First-principles data

When ruthenium monosilicide (Pm-3m, cubic) ([100] compression with full transverse and shear relaxation) is calculated with r2SCAN (remark: past the first instability in r2SCAN), the length of the most stretched Ru–Ru bond at 12% compressive strain is 3.008 Å, the length of the most stretched Ru–Ru bond at 14% compressive strain is 3.034 Å, the length of the most stretched Ru–Ru bond at 16% compressive strain is 3.086 Å, the length of the most stretched Ru–Ru bond at 17% compressive strain is 3.119 Å and the length of the most stretched Ru–Ru bond at 18% compressive strain is 3.159 Å.